LDA predicts that Pd2TeSeS2 (P2_1) (remark: doubtful: it includes the strain energy of another functional's geometry) has a ΔE_mix vs. Pca21 PdSeS and Pca21 PdTeS of 11.11 meV per atom.